Calculations on AsPdSe (P213) with r2SCAN+rVV10, with independent particles yield a k_film(248 nm) of 2.07 and a film RI at 248 nm of 1.65.
With HSE06, we obtain for Sr2SnO4 (Cmce) a ΔEf of -2.43 eV per atom.